Computed values

| Compound | System | Method | Remark | Result |
|---|---|---|---|---|
| Si diffusion in bulk Mo | - | r2SCAN | this method missed its lab check | migration energy of the Si–vacancy pair on Mo sites 1.37 eV |
| Si interface diffusion at the Mo(110) ∥ TiN(111) CSL interface (Ti termination) | 14:13 coincidence cell, rotation angle 0.8°, TiN strained by 0.2% and -2.7% | r2SCAN | this method missed its lab check; an idealized interface | migration barrier of the Si_Mo–V_Mo complex in the [-111] direction 1.38 eV; migration barrier of the Si_Mo–V_Mo complex in the [1-12] direction 1.38 eV |